Simulation summary

When ordered Zn0.25Mg0.75O [P4mm] is calculated with DFT (LDA), the formation energy is -2.04 eV per atom. We ran DFT-PBE on a freestanding sheet of ordered W0.5Mo0.5Se2 and found that its electron affinity is 3.65 eV. We ran PW91 on MgPtAs2 [R3m] and found that its density of states within about 0.2 eV of the Fermi level is 0.605 states/eV per atom and its mean Fermi velocity is 4.332 10⁵ m/s. We ran DFT (LDA) on Ti2Nb3N5 [P-6m2] and found that its formation energy is -1.69 eV per atom.